Crystal  Symmetry  System  Theory  Result
MgHgZn2Se4  I-42m  -  DFT-HSE06  length of lattice vector a 5.843 Å; c-axis length 11.89 Å; crystallographic density Dx 5.495 g cm⁻³; mean nearest-neighbour (NN) spacing 2.515 Å; Se–neighbour distance averaged over the 4 closest atoms 2.547 Å
Ni3AgSn2Bi  Cm  (010) face, thickness t = 10.4 Å  PET-OMat-S (machine-learned potential)  surface energy 0.85 J/m^2
Sc5RuPd4  P4/mmm  (110) face, thickness t = 9.1 Å  HSE03  WF 3.73 eV
Sc4SbTe3  I4/mmm  (100) face, thickness t = 5.8 Å  DFT (LDA)  calculated electronic band gap 0.00 eV